## CsFeGaF6 (P312), neutral F vacancy, 27-atom cell
CAM-B3LYP results
computed gap between the highest occupied and lowest unoccupied levels: 2.673 eV
cell spin magnetic moment: 11 μB
largest local spin magnetic moment μ_spin: 3.536 μB

## cinnabar CdTe (P3121), W substituting for Cd, 1 in 12
WC results
remark: doubtful: the moment doesn't fit the electron count, so bands are partly filled on this k-mesh
computed gap between the highest occupied and lowest unoccupied levels: 0.000 eV

## Ag2InGaTe4 (I-42m), neutral Ag-on-Ga antisite, 32-atom cell
DFT (r2SCAN) results
computed gap between the highest occupied and lowest unoccupied levels: 0.000 eV

## In7P2As4Sb (R3m, #160), Sb_As^0 center (site 3 of 4), 42-atom simulation cell
HISS results
computed gap between the highest occupied and lowest unoccupied levels: 0.056 eV

## AlGa3NAs3 (Pmm2, #25), v_As^0 center (site 2 of 3), 32-atom simulation cell
hybrid DFT (HSE06) results
computed gap between the highest occupied and lowest unoccupied levels: 0.000 eV

## In4P2AsSb (Amm2, #38), Se_As center (site 2 of 2), 1/4 substitution
TM results
computed gap between the highest occupied and lowest unoccupied levels: 0.000 eV

## Zn6SeTe5 (Pm, #6), Zn_Te^0 center (site 2 of 5), 24-atom simulation cell
DFT (LDA) results
computed gap between the highest occupied and lowest unoccupied levels: 0.000 eV

## ordered Mg0.375Zn0.625O (R3m, #160), Sb_Mg center (site 3 of 3), 1/9 substitution
hybrid DFT (HSE06) results
computed gap between the highest occupied and lowest unoccupied levels: 0.000 eV